We ran RPBE on an added Ar atom in cobalt disilicide (CoSi2) in Fm-3m (occupying a Co site after displacing its Co atom) (remark: not checked against measurements; may not be converged with the cell's size; probably only metastable against splitting into two defects) and found that its E_f − E_f,min for Ar sites, Co-rich limit bounded by zero native defect formation energy is 0.16 eV, its E_f − E_f,min for Ar sites, Si-rich limit bounded by zero native defect formation energy is 1.04 eV and its ΔEf relative to the most stable Ar site (midpoint chemical potentials) is 0.59 eV.